We ran r2SCAN+rVV10 on the (130) surface of YIn11N12 (Cm) and found that its surface energy is 1.61 J m⁻².
When the (112) surface of Li5Te4I (I4/mmm) is calculated with r2SCAN+rVV10 (remark: perhaps lowered by a distortion), the surface energy is 0.01 J m⁻².
When the (100) facet of orthorhombic Cs2TeSe2 (Cmc21) is calculated with r2SCAN+rVV10, the surface energy is 0.32 J m⁻².
When the (11-21) facet of hexagonal ThNb3O6 (P6322) is calculated with r2SCAN meta-GGA, the surface energy is 1.48 J m⁻².
When the (101) facet of tetragonal Li5Cd4SnSb3 (P-42m) is calculated with r2SCAN meta-GGA, the surface energy is 0.48 J m⁻².
We ran r2SCAN meta-GGA on the (105) facet of tetragonal BaIr2As2 (I4/mmm) and found that its surface energy is 0.72 J m⁻².
When the (100) facet of tetragonal YPO4 is calculated with r2SCAN+rVV10, the surface energy is 0.92 J m⁻².
We ran r2SCAN+rVV10 on the (111) surface of RbAgCdTe2 (Pnma) (remark: perhaps lowered by a distortion) and found that its surface energy is 0.38 J m⁻².